{"formula": "NaTl", "sg": "Pm-3m", "case": "(110) surface, 16.3 Å film", "xc": "vdW-DF2", "remark": "doubtful: it includes the strain energy of another functional's geometry", "surface energy σ [J/m²]": 0.35}
{"formula": "In2AsSb", "sg": "P3m1", "case": "(11-20) surface, 8.9 Å film", "xc": "r2SCAN", "remark": "doubtful: it includes the strain energy of another functional's geometry", "surface energy σ [J/m²]": 0.39}
{"formula": "CdZnSe₂(11-20) surface", "sg": "P3m1", "case": "8.2 Å thin film", "xc": "PBEsol+D3(BJ)", "remark": "doubtful: it includes the strain energy of another functional's geometry", "surface energy σ [J/m²]": 0.51}
{"formula": "W₂MoSi₆(100) surface", "sg": "C2/m", "case": "11.8 Å thin film", "xc": "PBE", "surface energy σ [J/m²]": 2.41}
{"formula": "titanium(110) surface", "sg": "Fm-3m", "case": "5.7 Å thin film", "measured": "Ti (phase not stated): mean surface energy 1.69 J/m² (at melting point)", "xc": "PBEsol", "surface energy σ [J/m²]": 2.11}
{"formula": "cesium tin(IV) iodide(111) surface", "sg": "Fm-3m", "case": "20.9 Å thin film", "xc": "SevenNet-l3i5+D3(BJ) (machine-learned potential)", "surface energy σ [J/m²]": 0.11}
{"formula": "In3PAsSb", "sg": "Cm", "case": "(010) surface, 6.5 Å film", "xc": "WC", "remark": "doubtful: it includes the strain energy of another functional's geometry", "surface energy σ [J/m²]": 0.58}
{"formula": "MgZn₂S₃(11-20) surface", "sg": "P3m1", "case": "5.8 Å thin film", "xc": "SevenNet-l3i5 (machine-learned potential)", "surface energy σ [J/m²]": 0.52}
{"formula": "In₃GaAlAs₅(11-20) surface", "sg": "R3m", "case": "6.3 Å thin film", "xc": "MACE-MPA-0 (machine-learned potential)", "surface energy σ [J/m²]": 0.49}
{"formula": "BaAu2PbO4", "sg": "C2/m", "case": "(010) surface, 5.7 Å film", "xc": "PW91", "remark": "doubtful: it includes the strain energy of another functional's geometry", "surface energy σ [J/m²]": 0.48}
{"formula": "LaScSi(100) surface", "sg": "I4/mmm", "case": "8.7 Å thin film", "xc": "SevenNet-0 (machine-learned potential)", "surface energy σ [J/m²]": 0.97}
{"formula": "marcasite-type iron diphosphide(010) surface", "sg": "Pnnm", "case": "8.4 Å thin film", "xc": "LDA", "remark": "doubtful: it includes the strain energy of another functional's geometry", "surface energy σ [J/m²]": 2.25}
{"formula": "Cu₄Al₃(11-20) surface", "sg": "R-3m", "case": "5.4 Å thin film", "xc": "RPBE", "remark": "doubtful: it includes the strain energy of another functional's geometry", "surface energy σ [J/m²]": 1.23}
{"formula": "zinc-blende hafnium carbide(110) surface", "sg": "F-43m", "case": "14.3 Å thin film", "measured": "HfC (phase not stated): mean surface energy 2.13 J/m² (1723 K, multiphase equilibrium)", "xc": "PBE", "surface energy σ [J/m²]": 1.96}
{"formula": "Fe₂CoNi(010) surface", "sg": "Cm", "case": "5.0 Å thin film", "xc": "r2SCAN+rVV10", "remark": "doubtful: it includes the strain energy of another functional's geometry", "surface energy σ [J/m²]": 2.78}
{"formula": "Ni₂GeSi(100) surface", "sg": "Pmn2₁", "case": "8.5 Å thin film", "xc": "SevenNet-l3i5 (machine-learned potential)", "surface energy σ [J/m²]": 1.40}
{"formula": "CoNiB(010) surface", "sg": "Ima2", "case": "4.9 Å thin film", "xc": "PBE", "remark": "doubtful: it includes the strain energy of another functional's geometry", "surface energy σ [J/m²]": 2.96}
{"formula": "SrZrAl₂Ge₂(010) surface", "sg": "Imm2", "case": "4.2 Å thin film", "xc": "PET-OMAD-S (machine-learned potential)", "surface energy σ [J/m²]": 0.86}
{"formula": "Ti2AlC MAX phase", "sg": "P63/mmc", "case": "(10-10) surface, 10.6 Å film", "xc": "PBE", "surface energy σ [J/m²]": 2.59}
{"formula": "tungsten mononitride(10-10) surface", "sg": "P6₃mc", "case": "9.9 Å thin film", "xc": "MACE-MPA-0 (machine-learned potential)", "surface energy σ [J/m²]": 1.82}
{"formula": "MoPb₂(0001) surface", "sg": "P6₂22", "case": "7.6 Å thin film", "xc": "LDA", "remark": "doubtful: it includes the strain energy of another functional's geometry", "surface energy σ [J/m²]": 0.45}
{"formula": "karrooite (magnesium dititanate)", "sg": "Cmcm", "case": "(001) facet, 5.1 Å thin film", "xc": "vdW-DF2", "remark": "doubtful: it includes the strain energy of another functional's geometry", "surface energy σ [J/m²]": 1.21}
{"formula": "TiMoSi₄(110) surface", "sg": "F222", "case": "8.2 Å thin film", "xc": "RPBE", "remark": "doubtful: it includes the strain energy of another functional's geometry", "surface energy σ [J/m²]": 2.12}
{"formula": "TiNiSi₂(100) surface", "sg": "Pmmn", "case": "9.6 Å thin film", "xc": "PBEsol", "surface energy σ [J/m²]": 1.51}